Q: What does PBE give for hexagonal MoZrN2 in P-6m2, No. 187 (on the lattice of HfZrN2)?
A: The mean nearest-neighbour distance is 2.265 Å and the average distance from the Mo site to its 6 nearest neighbors is 2.243 Å.

Task: estimate the r2SCAN result for Ta2MoC3 in C2/m (+1.5% uniaxial strain along [001], other dimensions held).
Answer: mean nearest-neighbour distance 2.198 Å, d_min(Ta–first shell) 2.182 Å and maximum first-shell bond length around tantalum 2.268 Å

Task: estimate the r2SCAN result for monoclinic ordered W0.625Mo0.375 in P2, No. 3 (+2.25% shear strain between [001] and [010]).
Answer: mean nearest-neighbour distance 2.714 Å, d_min(Mo–first shell) 2.710 Å and maximum first-shell bond length around molybdenum 2.770 Å

Task: estimate the PBEsol result for Sn3GeSi2N8 in Imm2 (+1.12% shear strain between [001] and [010]).
Answer: mean nearest-neighbour distance 1.949 Å, d_min(Sn–first shell) 2.015 Å and maximum first-shell bond length around tin 2.156 Å